First-principles data

single Cu adatom at a close-packed Cu(100) step with Si occupying half of the edge sites in alternation by transition-state theory on PBEsol with r²SCAN+rVV10's prefactor (remark: the same calculation in r2SCAN+rVV10 missed its lab check on barriers; the added element's arrangement is assumed) -> rate per path of hopping on the terrace (25 °C) 48 s⁻¹, rate per path of hopping on the terrace (100 °C) 7400 s⁻¹, rate per path of hopping on the terrace (250 °C) 2.3e+06 s⁻¹, rate per path of hopping on the terrace (400 °C) 5.6e+07 s⁻¹
an N dangling bond (backed by two Si) near the interface of Si3N4 on the polar faces of GaN, 2.7 Å into the amorphous Si3N4 from interface 1, the Ga face, (0001), of GaN against Si3N4, total charge 0, reaction: N-H + H′2 → N-H′ + HH′ by HSE (remark: one path at one site in one model; the bonds that change differ from those named; an end point may not be fully relaxed; not checked against measurements) -> energy of the final state relative to the neutral passivated site alone and H2 in the gas 0.89 eV
fluorine-passivated Si(100)-2×1 surface with one fluorine atom on each dimer atom, etch step (*Si)2(*SiF)SiF + HF(g) → (*Si)(*SiF)SiF2 + *SiH (HF breaking the Si-Si back bond; biaxially strained by -2%), 1.14 nm² surface cell by transition-state theory on HSE06-D3(BJ)//r²SCAN+rVV10 with a ωB97M-V cluster correction (remark: r2SCAN+rVV10 missed its lab check on barriers) -> log10 of the rate of crossing the barrier in s⁻¹ (from the gas at 1 Torr, per free site, 25 °C) -19.9, log10 of the rate of crossing the barrier in s⁻¹ (from the gas at 1 Torr, per free site, 250 °C) -10.2, log10 of the rate of crossing the barrier in s⁻¹ (from the gas at 1 Torr, per free site, 600 °C) -4.9, log10 of the rate constant of crossing the barrier in s⁻¹ (from the adsorbed state, 25 °C) -15.4, log10 of the rate constant of crossing the barrier in s⁻¹ (from the adsorbed state, 250 °C) -3.5, log10 of the rate constant of crossing the barrier in s⁻¹ (from the adsorbed state, 600 °C) 2.8
isolated neutral Fe–Pb diatomic system, head-on approach along the lowest potential curve found, at the stated c.m. energy by scalar-relativistic LDA (remark: not checked against measurements; lacks spin-orbit coupling, which matters here) -> distance of closest approach (at 1 eV) 1.859 Å, distance of closest approach (at 3 eV) 1.783 Å, distance of closest approach (at 10 eV) 1.618 Å, distance of closest approach (at 30 eV) 1.405 Å, distance of closest approach (at 100 eV) 1.141 Å
tungsten disilicide (space group I4/mmm), (103) slab, crystal structure C11b, slab thickness 16.2 Å, surface cell 1×1 (relaxed), layer spacing at the cut 2.00 Å, W+Si termination on each side, W site 0.16 Å below the top atom by r²SCAN -> outward displacement from the bulk site -0.11 Å, lateral displacement from the bulk site 0.00 Å, Bader charge 0.02 e, shortest W-Si distance 2.497 Å
am-Al2O3 with a surface F concentration of 7.2 at./nm², surface Al atom (bonded to F and 2 O, and to F of the adsorbate; 1.0 Å below the adsorbate-free surface's top heavy atom) beside intact adsorbed SiF4, surface coverage 0.90 nm⁻² by r²SCAN ΔSCF on r²SCAN+rVV10 geometries (remark: its lab check passed, but had no case like this; one small patch, and a learned potential made the glass; the surface is metastable, as it has a lower form; its calibration, in a metal, may not carry over; at best metastable, as a reacted form is lower; a bond of the surface opens) -> core-level Al 2p3/2 binding energy (from the vacuum level of the adsorbate-free surface, calibrated to one measured line) 81.47 eV
gaseous WOI, name: iodooxotungsten by ωB97M-V//ωB97X-D3(BJ) -> W 5d share of the orbital emptied by vertical ionization 37 %, W 6s share of the orbital emptied by vertical ionization 36 %, O 2p share of the orbital emptied by vertical ionization 11 %, I 5p share of the orbital emptied by vertical ionization 11 %, share of the orbital emptied by vertical ionization that lies outside the free atoms' occupied shells 6 %, root-mean-square radius of the orbital emptied by vertical ionization 1.7 Å
free-standing (100) film of 6 cation layers cut from body-centred tetragonal (P42/mnm) ZnO, indices defined for lattice constants 5.5, 5.5, 3.3 Å, nothing adsorbed by r²SCAN+rVV10 (remark: the same calculation in HSE06 missed its lab check; the k-mesh can miss a band edge) -> ionisation energy (from the bulk band edge, mean of both faces) 6.08 eV